Simulation summary

Calculations on an O vacancy with added 2 H near the interface of orthorhombic Hf0.5Zr0.5O2(100) on amorphous SiO2 (3.0 Å into the orthorhombic Hf0.5Zr0.5O2 from interface 1) with r2SCAN meta-GGA (remark: one site in one model; a nearby site is lower; a lower state of another sort isn't counted; the passivant doesn't stay bonded at the defect; its depth differs with its charge; not checked against measurements) yield a binding energy (positive if bound) relative to 2 separate atoms of interstitial H 6.2 Å into the orthorhombic Hf0.5Zr0.5O2 (Fermi level at the VBM of orthorhombic Hf0.5Zr0.5O2) of 0.03 eV.